Simulation summary

When the C11b MoSi2(110) / 7.1 S atoms per nm² / C11b MoSi2(110) junction (listed from the bottom up, close-packed rows parallel) is calculated with r2SCAN meta-GGA (remark: this method missed its lab check; an idealized interface), the separation energy per unit area at the weakest plane is 0.41 J/m².

When AlCl3 on fluorinated β-Ga2O3(010) (2.9 terminal F and 8.7 bridging F per nm²) (coverage 0.73 per nm², intact) is calculated with HSE06-D3//r²SCAN+rVV10 (remark: not checked against measurements; the surface is metastable, as it has a lower form), the E(adsorbate/surface) − E(surface) − ½E(Al2Cl6) is -1.76 eV.

We ran rev-vdW-DF2//r²SCAN+rVV10 on adsorbed NH3 on amorphous SiO2 at an OH coverage of 4.1 groups per nm² (coverage 0.69 per nm², intact) (remark: the same calculation in r2SCAN+rVV10 missed its lab check; one small patch, and a learned potential made the glass; the surface is metastable, as it has a lower form) and found that its Ead (negative values indicate attraction to the surface) is -0.89 eV.

We ran HSE06 ΔSCF on r²SCAN+rVV10 geometries on a C atom (in C10H30N5Ta; bonded to 3 H and N; one of 10 alike) of reacted Ta(NMe2)5 (split into C8H24N4Ta (on Ga and O) and C2H6N (on Ga)) on bare a-InGaZnO4 surface (coverage 0.86 per nm²) (remark: not checked against measurements; one small patch, and a learned potential made the glass; other products may be lower) and found that its core-level C 1s binding-energy shift (relative to C bonded to 3 H and N in gaseous Ta(NMe2)5) is 0.63 eV.

We ran HSE06 on r²SCAN geometries on an O atom (bonded to 1 In and 3 Zn; 3.11 Å from the defect) at an O vacancy holding one H (charge +1; as H on metal; the missing O was bonded to 1 In and 3 Zn; nearest metals Zn at 1.9 Å, Zn at 2.0 Å, In at 2.4 Å, Zn at 2.8 Å and Zn at 3.1 Å) in amorphous indium zinc oxide with an atomic In:Zn ratio of 1:5 (remark: such values missed their lab check; a learned potential made the glass; the sign means little, as η is near 1) and found that its C_Q(¹⁷O) is -3.73 MHz.

We ran HISS on V_O near the SiO2/4H-SiC(11-20) interface (4.9 Å into the amorphous SiO2 from interface 1, at a site bonded to 2 Si, Fermi level at the VBM of 4H-SiC, against O2 molecules) (remark: one site in one model; not converged with the cell's size; not checked against measurements) and found that its E_f (q = +2) is 2.30 eV.

When the gas-phase reaction IrF3 → IrF2 + F is calculated with ωB97M(2)//PBE0-D3(BJ) (remark: not checked against measurements), the molar enthalpy of reaction at 298 K is 302.2 kJ mol⁻¹.

When the aqueous cleavage of the Ga-N bond of Ga(OH)2(H2O)-NHGa(OH)2(H2O) (a cluster model of GaN) by F⁻ (3 further explicit waters, etchant at 1 mol/L, a path on which the metal first binds the new group) is calculated with LC-ωPBE-D3(BJ)/SMD//B3LYP-D4 (remark: this method missed its lab check; the metal has fewer neighbors than in many solids, so may react far more easily than its film; the metal may hold too few waters; ωB97M-V's barriers on metals are below measured ones; forms with a further bridge, which can be much lower, were left out), the activation free energy at 25 °C (largest rise from the reactants or any earlier minimum) is 55.9 kJ mol⁻¹ and the log10(k_Eyring/s⁻¹) per bond at 25 °C with 1 mol/L etchant is 3.0.

When an In atom (bonded to 6 O at 2.10 to 2.28 Å) (the higher in coupling of 2 such) in a-In–Ga–Zn–O with cation ratio In:Ga:Zn = 1:1:2 (defect-free, quenched sample 6) is calculated with HSE06 on r²SCAN geometries (remark: such values missed their lab check, which had only other elements; a learned potential made the glass), the ¹¹⁵In quadrupole coupling C_Q (eQV_zz/h) is 100 MHz.

We ran PBE0-D3(BJ)//ωB97X-D3(BJ) on the gas-phase dissociative electron attachment e⁻ + 1,4-C6H4F2 → C6H4F (SMILES Fc1cc[c]cc1) + F⁻ (parent molecule: 1,4-difluorobenzene) (remark: not checked against measurements) and found that its thermochemical reaction threshold ΔE(0 K) is 2.14 eV.

We ran HSE06-D3(BJ)//r²SCAN+rVV10 with a ωB97M-V cluster correction on the reaction CH3* + H* → CH4(g) (recombinative desorption) at two neighbouring rebonded atoms at a step's foot (Ge-CH3 and Ge-H) on Si(001)-(2×1) with SB steps having rebonded edges and Cl passivation away from the reaction site (4.73 nm² cell) (remark: r2SCAN+rVV10 missed its lab check on barriers; a state with two lone dangling bonds may have a lower, spin-polarized form) and found that its activation barrier is 2.78 eV and its Eb,rev referenced to the adsorbed products is 1.41 eV.

We ran transition-state theory on optB88-vdW//r²SCAN+rVV10 on the reaction AlMe3 → AlMe2* + Me* (AlMe3 = trimethylaluminium) at a full inhibitor layer of (dimethylamino)trimethylsilane (bound by SiMe3(NMe2) → SiC5H14N* + ½ H2; 2.0 per nm²) on pristine W(110) (1.48 nm² cell, gas at 10 Pa) (remark: not checked against measurements; with estimated vibrations) and found that its log10 of the site-normalised forward rate (s⁻¹) at 250 °C, reverse step neglected is 4.4.

We ran PBE0-D3(BJ)/SMD//B3LYP-D4 on the aqueous cleavage of the Si-C bond of Si(OH)3-CH2SiH3 (a cluster model of SiC or SiCO) by HF (2 further explicit waters, etchant at 1 mol/L, dissociative path) (remark: this method missed its lab check) and found that its Gibbs free energy of the reactant complex relative to the separated reactants at 25 °C is 17.5 kJ mol⁻¹, its Gibbs energy of the first transition state relative to the separated reactants (Si-C breaks and 2 H transfers, 25 °C) is 153.3 kJ/mol, its G_rel of the intermediate (bond cleaved without replacement, T = 25 °C, isolated reactants as zero) is 114.9 kJ mol⁻¹, its ΔG(isolated reactants → TS2) at 25 °C (Si-F formation and 2 H transfers in TS2) is 142.3 kJ mol⁻¹ and its Gibbs energy ΔG of the post-reactive complex relative to the reactants at infinite separation (25 °C) is -78.1 kJ mol⁻¹.

When Ti2Sn3 (space group Cmce) (r2SCAN structure, axes a < c < b) is calculated with HSE06 hybrid DFT, the G/A (ballistic) across (111) is 0.227 ×10¹⁵ S/m².

When the aqueous cleavage of the Si-O bond of Si(OH)3-OSi(OH)3 (a cluster model of SiO2) by water (1 further explicit water, in pure water, associative path) is calculated with LC-ωPBE-D3(BJ)/SMD//B3LYP-D4 (remark: this method missed its lab check; the change with temperature is unreliable), the log₁₀(k_TST/s⁻¹) per bond (pure H₂O, 80 °C) is -4.7 and the log₁₀(k_TST/s⁻¹) per bond (pure H₂O, 160 °C) is -3.3.

We ran r²SCAN on HSE06 geometries on O-site C (CO) in HfZrO4 (space group #7) (polar orthorhombic phase, Hf and Zr in alternate (001) planes, charge +3, spin 1/2, on the O site with 2 Hf and 2 Zr at a mean 2.19 Å, about C1 symmetry, nucleus: O with 1 C at 1.39 Å, 2 Zr at 2.19 to 2.34 Å and 1 Hf at 2.25 Å, 1.39 Å from the atom with the most spin) and found that its ¹⁷O quadrupole coupling constant is -6.63 MHz and its Voronoi spin population of the atom is 0.081 electrons.